HfI4 adsorbed on a full inhibitor layer of trimethoxy(propyl)silane (bound by Si(nPr)(OMe)3 + H* → SiC5H13O2* + CH4O; 2.5 per nm²), less one molecule per cell, on amorphous HfO2 with 6.7 OH per nm² (1.19 nm² cell) was studied in optB88-vdW//r2SCAN+rVV10 (remark: not checked against measurements; includes a rearrangement of the surface; one patch of a glass that a learned potential made), where its energy change on adsorption of the intact molecule (negative if bound) equals -1.54 eV.
Within PBE0-D3(BJ), gaseous PtF6 (remark: spin-orbit coupling is treated only roughly) is found to have a shortest Pt-F bond in the coordination sphere of the central atom of 1.824 Å, a longest platinum-fluorine distance from centre to ligand of 1.853 Å, an intrinsic atomic orbital (IAO) charge of the central Pt atom of 2.44 e and a central-atom Pt charge from Bader charge analysis of 2.61 e.
the gas-phase dissociation SiMe3(NEt2) → SiMe3 + NEt2 was studied in r2SCAN-D4//ωB97X-D3(BJ) (remark: not checked against measurements), where its 0 K bond dissociation energy equals 3.65 eV.
Brittle cleavage along a (111) sheet of Sb solutes occupying Si lattice sites in silicon (Si) (Fd-3m, No. 227) (1.95 Sb per nm² or 1 per 4 primitive cells of the plane, neutral cell, cut between atomic planes 2.36 Å apart, with Sb in the crystal before cleaving) was studied in r2SCAN, where its partial charge on antimony from Bader analysis equals -0.44 e, its minimum Sb-Si distance equals 2.547 Å and its sheet-normal dilatation equals 0.09 Å.
Within harmonic transition-state theory on r2SCAN+rVV10//rev-vdW-DF2, transfer of the cyclo-CCH2CH2CHCHCH2CH2CH ligand from the Ir adatom of Ir(cyclo-CCH2CH2CHCHCH2CH2CH)* to the Ir(111) surface (remark: the same calculation in rev-vdW-DF2 missed its lab check on barriers; the barrier may be too low, as DFT didn't follow the whole path; a much lower path may exist; DFT didn't follow the whole path) is found to have a log10(kf/s⁻¹) at 200 °C of -6.4, a log10(kf/s⁻¹) at 300 °C of -2.9, a log10(kf/s⁻¹) at 400 °C of -0.4 and a log10 of the reverse reaction rate per site in s⁻¹ at unit coverages and 300 °C of 7.4.
Within B2GP-PLYP-D3(BJ)//ωB97X-D3(BJ), the electron-impact fragmentation of Ni(CO)3(PF3) gas into the positive ion Ni(CO)3⁺ and the negative ion PF3⁻ (remark: not checked against measurements; the double hybrid and the other functionals disagree) is found to have a thermochemical threshold at 0 K of 11.51 eV.
C5H4Et adsorbed on Rh(211) (1.78 nm² cell) was studied in RPBE//rev-vdW-DF2 (remark: not checked against measurements; at best metastable in rev-vdW-DF2; a forced packing, past saturation), where its adlayer formation energy per adsorbate at 4.5/nm², with gaseous CH4 and H2 as reference states equals 8.93 eV.
The reaction [C4H9S]* + RuCp2 → C5H5* + [C4H9S]Ru(C5H5) (RuCp2 = bis(cyclopentadienyl)ruthenium) at a full inhibitor layer of butanethiol (bound by BuSH → C4H9S* + ½ H2; 5.6 per nm²), less one molecule per cell, on clean (100) surface of TiN (1.78 nm² cell) was studied in r2SCAN+rVV10 (remark: not checked against measurements; from a constrained structure, not a true saddle; the reference layer relaxed to a lower form), where its ETS − E(separated reactants) equals 4.06 eV and its activation barrier from the adsorbed state equals 4.60 eV.
An O atom (bonded to 1 In and 2 Ga at 1.85 to 2.21 Å) in a-In–Ga–Zn–O with cation ratio In:Ga:Zn = 2:2:1 (defect-free, quenched sample 2) was studied in LAK on r2SCAN geometries (remark: such values missed their lab check; a learned potential made the glass), where its ¹⁷O quadrupole coupling constant (C_Q) equals 4.80 MHz.
the reactant complex of the gas-phase oxidative addition Ru(CH3)Cp(CO) + HI → RuH(CH3)CpI(CO) (singlet) was studied in ωB97X-D3(BJ), where its relative entropy at 298 K and 1 bar (vs. separated reactants) equals -149.3 J/(mol K) and its Hirshfeld charge of the first reactant fragment equals -0.18 e.
a single HF molecule on a suspended graphene membrane with a nanopore left by one missing six-membered ring and 6 nitrogen atoms replacing the rim carbons (at the transition state for passing through) was studied in r2SCAN+rVV10, where its enlargement of the opening, measured as the mean in-plane movement of the guest's nearest neighbours away from it equals 0.00 Å, its maximum displacement of the membrane atoms equals 0.01 Å, its strain energy of the sheet equals 0.00 eV and its M_tot (spin) equals 0.00 Bohr magnetons.
The reaction Hf(NMe2)4 → C8H23HfN4* + H* (by C-H scission; Hf(NMe2)4 = tetrakis(dimethylamido)hafnium) at a full inhibitor layer of 3-hexyne (bound by hexyne → C6H9* + ½ H2; 2.7 per nm²) on bare Cu(111) (1.48 nm² cell) was studied in optB88-vdW//r2SCAN+rVV10 (remark: not checked against measurements; a product has no bond to the surface, and might desorb; the inhibitors move aside, over an unknown barrier), where its ΔEr for forming the adsorbed products from the non-interacting reactants equals 0.62 eV.
A Zn atom (bonded to 5 O at 1.95 to 2.12 Å) in amorphous InGaZnO4 of low density (5.24 g/cm³) (defect-free, quenched sample 7) was studied in HSE06 on r2SCAN geometries (remark: such values missed their lab check; a learned potential made the glass), where its ⁶⁷Zn NMR quadrupolar coupling parameter C_Q equals 9.2 MHz.
Within r2SCAN ΔSCF on r2SCAN+rVV10 geometries, a C atom (in CO; bonded to O, and to Ru of the surface) of the adsorbed product of the step Ru(dmbd)(CO)3 → Ru(dmbd)(CO)2* + CO* (dmbd = 2,3-dimethylbutadiene) on Ru(0001) slab with an ordered (2×2) overlayer of O adatoms in threefold hcp positions (¼ monolayer) (coverage 0.99 per nm²) (remark: not checked against measurements; the product may have lower forms) is found to have a C 1s core-level shift (work function of the adsorbate-free surface added) with respect to C bound to O and Ru in gaseous Ru(dmbd)(CO)3 of -2.21 eV, an initial-state part of the C 1s shift (relative to C bonded to O and Ru in gaseous Ru(dmbd)(CO)3, after adding the adsorbate-free surface's work function) of 0.45 eV and a final-state (screening) part of the C 1s shift (relative to C bonded to O and Ru in gaseous Ru(dmbd)(CO)3, after adding the adsorbate-free surface's work function) of -2.66 eV.
Within transition-state theory on r2SCAN+rVV10, the reaction Hf(NO3)4 → HfN4O12* (with its ring open) at a full inhibitor layer of acetylacetone (enol) (bound by Hacac → C5H7O2* + ½ H2; 2.7 per nm²), less one molecule per cell, on clean tungsten (110) surface (1.48 nm² cell, gas at 10 Pa) (remark: not checked against measurements; an upper limit; with estimated vibrations) is found to have a log10 of the reaction probability per impingement at T = 250 °C of 0.0.
Within ωB97M-V//ωB97X-D3(BJ), the breakup of the free negative ion AlH2(NH2)⁻ into AlH(NH2)⁻ and H fragments (remark: not checked against measurements; the ion is at best metastable) is found to have an E_diss at 0 K of 2.42 eV.
Within PBEsol ΔSCF on HSE06 geometries, a Si atom (bonded to 1 F at 1.62 Å, 1 N at 1.74 Å and 2 Si at 2.33 to 2.36 Å; bonded to the added F; 1.3 Å into the Si from the interface) at a regular Si-Si bond with added F (charge -1; 1.2 Å into the Si from the interface) in a stack of nitrided SiO2 film on the Si(001) substrate (remark: atoms' shifts narrowly missed their lab check; one small model of the interface; atoms move off their sites; the frozen core made Si's shifts 12% too large in test molecules) is found to have a ΔEB(Si 2p) relative to the same atom in the defect-free system of 0.47 eV, an initial-state part of the defect-induced Si 2p BE shift (same atom, with vs. without the defect) of 0.07 eV and a final-state relaxation contribution to the Si 2p BE shift vs. the same atom with no defect of 0.40 eV.
V_Ge near the SiO2/Si0.75Ge0.25(001) interface with Si0.75Ge0.25 coherently strained to Si (0.5 Å into the Si0.75Ge0.25 from interface 1, at a site bonded to 1 Ge + 3 Si) was studied in HSE06 (remark: one site in one model; one charge is only metastable; includes a wider rearrangement of the stack; a lower state of another sort isn't counted; this method missed its lab check; includes rebonding), where its mass-weighted displacement ΔQ between charge states 0 and -2 equals 21.4 amu^½ Å.
Within PBEsol, calcium- and titanium-codoped wurtzite AlN, with 8.33% and 8.33% of cation sites occupied, respectively ((0001) film at -3% biaxial strain, one quasi-random Al40Ca4Ti4N48 cell, single domain) (remark: not checked against measurements) is found to have a piezoelectric tensor element e33 of 1.12 C/m2, a piezoelectric tensor element e31 of -0.69 C/m2, a piezoelectric tensor element e15 of -0.57 C/m2 and a thin-film piezoelectric stress constant e31,f (clamped) of -1.09 C/m2.
Within PBE0-D3(BJ), gaseous WHCl5 is found to have a W-H bond length (central atom to ligand) of 1.655 Å, a shortest W-Cl bond in the coordination sphere of the central atom of 2.249 Å, a longest tungsten-chlorine distance from centre to ligand of 2.290 Å, an intrinsic atomic orbital (IAO) charge of the central W atom of 1.23 e and a central-atom W charge from Bader charge analysis of 2.37 e.
the gas-phase dissociative ionization e⁻ + RhCp(CO)(PH3) → RhCp(PH3) + CO⁺ + 2 e⁻ was studied in r2SCAN-D4//ωB97X-D3(BJ) (remark: not checked against measurements; a ground state's spin is unsure), where its thermochemical threshold at 0 K equals 16.49 eV.
the reaction Mo(NH3)Cl2* → Mo(NH2)Cl2* + H* on Mo/N-terminated β-Mo2N(001) was studied in harmonic transition-state theory on RPBE//rev-vdW-DF2 (remark: a much lower path may exist), where its log10(kf/s⁻¹) at 200 °C equals -2.1, its log10(kf/s⁻¹) at 300 °C equals 0.4, its log10(kf/s⁻¹) at 400 °C equals 2.2 and its log10 of the reverse reaction rate per site in s⁻¹ at unit coverages and 300 °C equals -1.5.
An Al atom (bonded to 4 O at 1.79 to 1.84 Å; 2.2 Å from the defect's centre; 4.6 Å into the amorphous Al2O3 from the interface) at an O vacancy (charge +2; 4.5 Å into the amorphous Al2O3 from the interface) in a stack of Al2O3 on cation-terminated In0.5Ga0.5As(001) was studied in r2SCAN ΔSCF on HSE06 geometries (remark: atoms' shifts narrowly missed their lab check; one small model of the interface; the alloy is an ordered stand-in; the frozen core made Al's shifts 12% off in test molecules), where its ΔEB(Al 2p) relative to the same atom in the defect-free system equals 1.16 eV.
The Y_Ga defect in wurtzite gallium nitride (P63mc, No. 186) (charge 0) was studied in r2SCAN, where its 4-atom average of the N net atomic charge (Bader) at 2.2 Å from the defect center equals -1.69 e, its q_Bader(N) for one atom 3.1 Å from the defect center equals -1.63 e, its 3-atom average of the Ga net atomic charge (Bader) at 3.2 Å from the defect center equals 1.61 e, its 7-atom average of the Ga net atomic charge (Bader) at 3.3 Å from the defect center equals 1.61 e, its 2-atom average of the N net atomic charge (Bader) at 3.7 Å from the defect center equals -1.62 e and its q_Bader(Ga) for one atom 5.1 Å from the defect center equals 1.61 e.